First-principles data

cubic Cu [Fm-3m], Bi_Cu at the 60° 1/2⟨110⟩ dislocation, 1/2⟨110⟩(111) slip system, dislocation line along ⟨110⟩, one defect every 7.6 Å along the dislocation | DFT (PBEsol) | distance from Bi to its nearest atom (at the core): 2.61 Å | Löwdin charge of Bi (at the core): -0.74 e | distance of its best site from the core's centre: 3.5 Å | excess Voronoi volume of its best site in the clean core: 5.9 %